compound & space group & theory & absolute value of the nuclear quadrupole coupling constant of oxygen [MHz] & frequency of the uppermost O NQR line [MHz] \\
\hline
CuAuO2 & #98 & r²SCAN & 3.24 & 0.923 \\